Simulation summary

magnesium silicide (Fm-3m) | GW (G₀W₀@PBE) | calculated Eg^dir 2.340 eV [observed: smallest direct gap = 2.1 eV (fluorite, Γ15 to Γ1 transition, from optical spectra)]